When the orthorhombic Sc3Ir4Al (011) surface [#47] (terminated by half a layer of IrAl over ScIr) is calculated with DFT (r2SCAN), the direction-averaged surface stress (tensile positive) is 1.7 N/m. When the FeB-type LaCu (100) surface (terminated by La over Cu) is calculated with DFT (r2SCAN), the direction-averaged surface stress (tensile positive) is 1.5 N/m. We ran DFT (r2SCAN) on the β-gadolinium dihydride (100) surface (terminated by half a layer of Gd over 2 H) and found that its direction-averaged surface stress (tensile positive) is 0.2 N/m. We ran r2SCAN+rVV10 on the (210) surface of BiF5 [I4/m] (ending in 2 F (out of BiF5) over BiF3 (out of BiF5) and BiF5) and found that its direction-averaged surface stress (tensile positive) is 0.0 N/m. We ran DFT (r2SCAN) on the (10-11) surface of Mn2S3 [R-3] (ending in half a plane of S over half a plane of Mn, half a plane of S and S) and found that its direction-averaged surface stress (tensile positive) is 0.8 N/m. We ran DFT (r2SCAN) on the CrB-type yttrium monosilicide (110) surface (terminated by Y over Si) and found that its direction-averaged surface stress (tensile positive) is 1.1 N/m. We ran DFT (r2SCAN) on the (001) surface of Nb4FeSi [P4/mcc] (ending in half a plane of FeSi over 4 Nb) and found that its direction-averaged surface stress (tensile positive) is 2.2 N/m. We ran DFT (r2SCAN) on the (110) surface of PtAlSi [F-43m] (ending in PtAlSi over PtAlSi) and found that its direction-averaged surface stress (tensile positive) is 0.5 N/m. When the tetragonal Yb2MgSi2 (110) surface [#127] (terminated by half a layer of Mg over Yb) is calculated with DFT (r2SCAN), the direction-averaged surface stress (tensile positive) is 0.6 N/m. When the orthorhombic YCuS2 (001) surface [#19] (terminated by S over YCu) is calculated with DFT (r2SCAN), the direction-averaged surface stress (tensile positive) is 1.1 N/m. We ran r2SCAN+rVV10 on the tetragonal Sc5Sb4Te (100) surface [#87] (terminated by half a layer of ScTe over ScSb) and found that its direction-averaged surface stress (tensile positive) is 0.9 N/m. When the (101) surface of Fe7Co [P4/mmm] (ending in half a plane of Fe over 2 Fe and FeCo) is calculated with DFT (r2SCAN), the direction-averaged surface stress (tensile positive) is 1.5 N/m.